Crystal & Case & Method & Remark & Free energy of reaction (each gas at 1 bar, 25 °C) [eV] & Free energy of reaction (each gas at 1 bar, 400 °C) [eV] & Free energy of reaction (each gas at 1 bar, 900 °C) [eV] \\
\hline
silicon (amorphous, hydrogenated, 10 at.% H, cell formula H$_{12}$Si$_{108}$) & reaction Si-Si + H2S → Si-SH + H-Si of one molecule with one Si-Si bond, at one 2.36 Å bond picked as typical, with the attacked Si bonded to 4 Si, and the leaving Si to 4 Si at angles of 88°, 102° and 111° to the bond & r2SCAN+rVV10 & this method missed its lab check on reaction energies; a learned potential made the glass; other bonds change too; some cells of the glass have a lower form & 2.37 & 3.00 & 3.79 \\
amorphous SiO_x network with stoichiometry x = 1.75 (represented by Si$_{40}$O$_{70}$) & reaction Si-Si + NH3 → Si-NH2 + H-Si of one molecule with one Si-Si bond, at one 2.31 Å bond picked as typical, with the attacked Si bonded to 3 O and 1 Si, and the leaving Si to 3 O and 1 Si at angles of 104°, 112° and 113° to the bond & r2SCAN+rVV10 & this method missed its lab check on reaction energies; the glass is a bond-switching model & 0.96 & 1.60 & 2.41 \\